[rev-vdW-DF2 on r²SCAN+rVV10 geometries] single CH₄ molecule on freestanding graphene with a pore formed by removing one six-carbon ring and substituting O for the 6 edge atoms (remark: r2SCAN+rVV10 missed its lab check on the few such cases measured): E(physisorbed system) − E(clean surface) − E(free adsorbate) = -0.144 eV
[r²SCAN-D4//ωB97X-D3(BJ)] gaseous AlFI2, name: fluorodiiodoaluminium: adiabatic ionization potential = 9.57 eV
[RPBE//rev-vdW-DF2] the reaction CF3C(O)CCO* → CC(CF3)O* + CO* on Ir(211): Ea from the adsorbed reactant = 0.67 eV
[r²SCAN with HSE06 band edges] zincblende GeSi in F-43m, nickel replacing silicon (NiSi) (remark: less sure for a partly filled d or f shell; this method missed its lab check): trap level Et − Ev (1-/0) = 0.57 eV, trap depth Ec − Et (1-/0) = 0.52 eV